According to hybrid DFT (HSE06), a vacancy–S defect pair (V_Si–S_C) in 4H-SiC in #186 (4H polytype, charge 0, spin 1, on the hexagonal site of C and the hexagonal site of Si, about Cs symmetry, nucleus: C with 4 Si at 1.88 to 1.90 Å, 2.95 Å from the atom with the most spin, mean of 2 alike) has a smallest-magnitude principal value of the ¹³C hyperfine tensor of 4.78 MHz, an intermediate-magnitude principal value of the ¹³C hyperfine tensor of 4.86 MHz, a ¹³C hyperfine tensor eigenvalue with the largest absolute value of 12.0 MHz and a core contribution to A_iso(¹³C) of -2.45 MHz.
According to hybrid DFT (HSE06), Be on C's site in C in Fd-3m (charge +1, spin 3/2, about Td symmetry, nucleus: C with 4 C at 1.54 Å, 4.36 Å from the atom with the most spin, mean of 12 alike) has a smallest-magnitude principal value of the ¹³C hyperfine tensor of -0.76 MHz, an intermediate-magnitude principal value of the ¹³C hyperfine tensor of -1.45 MHz, a ¹³C hyperfine tensor eigenvalue with the largest absolute value of -1.46 MHz and a core contribution to A_iso(¹³C) of -0.09 MHz.